Calculated properties

layered hexagonal (held flat) AlN with Sc on 16.7% of the cation sites (stress-free, one quasi-random Al40Sc8N48 cell) was studied in PBEsol (remark: not checked against measurements), where its relative energy with respect to the wurtzite phase equals 105.3 meV per formula unit.
the ligand-exchange equilibrium [In(H2O)6]³⁺ + C6H4NO2⁻ ⇄ [In(C6H4NO2)(H2O)4]²⁺ + 2 H2O in aqueous medium (ligand, in any protonation state: picolinate) was studied in ωB97M-V/SMD//B3LYP-D4 with no outer waters (remark: this method missed its lab check; the method's mean absolute error on like measurements is 8.1 log units), where its log10 of the stability constant at 25 °C equals 17.0 and its ΔG°_rxn(25 °C) equals -97.2 kJ/mol.
N on O's site in amorphous InGaZnO4 of low density (5.24 g/cm³) (at an O site originally bonded to Ga at 1.80 Å, Ga at 1.87 Å, Zn at 1.95 Å, Fermi level at the conduction band minimum, against ½N2 and ½O2) was studied in r2SCAN (remark: a learned potential made the glass; not checked against measurements, and a related check on crystals missed; one site in one model; the holes would rather be in the valence band), where its defect formation energy, q = +1 equals 5.88 eV.
Within transition-state theory on optB88-vdW//r2SCAN+rVV10, tricarbonyl(trimethylenemethane)ruthenium adsorbed on a full inhibitor layer of pivalic acid (bound by tBuCOOH → C5H9O2* + ½ H2; 3.4 per nm²), less one molecule per cell, on bare Cu(111) (1.48 nm² cell) (remark: not checked against measurements; the inhibitors move aside, over an unknown barrier; with estimated vibrations) is found to have an Arrhenius E_des for intact molecular desorption at 250 °C of 0.51 eV, a base-10 logarithm of the rate constant for desorption of the intact molecule in s⁻¹ at 150 °C of 11.5 and a base-10 logarithm of the rate constant for desorption of the intact molecule in s⁻¹ at 250 °C of 12.7.
A Si atom (in Cl5Si2; bonded to 2 Cl and Si, and to 2 O of the surface) of the adsorbed product of the step O-H* + Si2Cl6 → O-Si(SiCl3)Cl2* + HCl (SiCl3 = trichlorosilyl) on hydroxylated monoclinic HfO2(-111), with 2.3 terminal OH and 2.3 bridging OH per nm² (coverage 0.76 per nm²) was studied in HSE06 ΔSCF on r2SCAN+rVV10 geometries (remark: its lab check passed, but had no case like this; the product may have lower forms), where its Si 2p3/2 BE (vs. E_vac of the adsorbate-free surface, one-point calibration to experiment) equals 106.99 eV.
the reaction AlClI3* → AlClI2* + I* on Al/Co-terminated CoAl(110) was studied in rev-vdW-DF2 (remark: this method missed its lab check; the saddle is mainly another motion than the bond's breaking), where its activation energy from the adsorbed reactant equals 0.06 eV.
Within r2SCAN, a vacancy of N next to interstitial H in h-BN (P63/mmc) (at the measured lattice, charge -1, C1 but nearly Cs symmetry, local vibrational mode: the only one, mainly a stretch of B-H) is found to have a harmonic vibrational frequency of 2767 1/cm, a harmonic vibrational frequency of the deuterated defect (H → D) of 2042 1/cm and a harmonic wavenumber ω for ¹⁰B labeling of a single ¹¹B site located 1.17 Å from the defect H atom of 2778 1/cm.
Within r2SCAN, the Lomer dislocation in cubic InP (#216) (Burgers vector 1/2⟨110⟩, line along ⟨110⟩, glide plane (001), core structure: 5/7 ring, dipole array with cores 21 Å apart) (remark: the same calculation in HSE06 missed its lab check; the crystal between the cell's cores is strongly sheared) is found to have a highest occupied electronic state of the two cores, referenced to the bulk valence band edge (bulk E_g = 1.03 eV) of 0.37 eV and a lowest unoccupied level relative to the bulk VBM (over both cores, bulk band gap 1.03 eV) of 0.61 eV.